formula; space group; case; functional; remark; result
Mn₅Ga₂Si(110); Cmcm; -; r2SCAN; -; specific surface energy 1.64 J/m2
Li₃ScBi₂; P3̄m1; -; r2SCAN; -; average volume per atom 21.1 A^3/atom
Ni₅O₄(AsO₄)₂(010); C2/m; -; r2SCAN; -; vacuum work function 4.84 eV
ordered Cd₀.₆Zn₀.₄Se₀.₈S₀.₂; Imm2; -; r2SCAN+rVV10; -; "shear modulus G 20 GPa; tensile modulus 53 GPa"
FeIr5; Cmmm; -; r2SCAN; -; B0 326 GPa
CaMg2Sb2; P-3m1; (10-11) surface; RPBE; -; Ead of H using RPBE 1.25 eV
LaAuSb₂; P4/nmm; neutral La vacancy; r2SCAN+rVV10; -; ΔM_tot per vacancy 0.00 μB
AgHg₂GaTe₄; I4̄2m; -; HSE06; -; average volume per atom 33.1 A^3/atom
CuBe₂AlTe₄; I4̄2m; -; HSE06; -; theoretical minimum direct band gap 2.45 eV
Y5Ga3; P63/mcm; (10-11) surface; r2SCAN; -; vacuum work function 3.17 eV
TlLaP2S6; P21/c; -; an estimate of Ce³⁺'s light (r2SCAN+U ΔSCF and a learned potential's force constants, scaled to measurement); -; est. Ce(III) 5d-to-4f transition energy in emission 3.16 eV
MgTi₂Ir₃; P3̄m1; -; r2SCAN; -; "D_calc 13.03 g/cm^3; ΔE vs. competing phases 44 meV/atom; E_coh 6.26 eV per atom; DOS at the Fermi level 0.69 per eV per atom"
RuNbO₄; C2/m; -; r2SCAN; the magnetic order is undecided; "largest local moment 0.60 μB; net magnetization 0.00 T; magnitude of the spin polarization at the Fermi level 0.00 %; lowest energy among non-FM spin configurations, referenced to FM -1 meV per magnetic atom"
HgSbAs(0001); P3m1; -; r2SCAN+rVV10; -; specific surface energy 0.40 J/m2
TiV₂O₄; Fd3̄m; -; r2SCANh; -; "largest local moment 2.12 μB; net magnetization 0.00 T; lowest energy among non-FM spin configurations, referenced to FM -159 meV per magnetic atom"
anti-bixbyite Mg₃N₂; -; -; r2SCAN, without spin-orbit coupling, over all directions; -; me* 0.22 m_e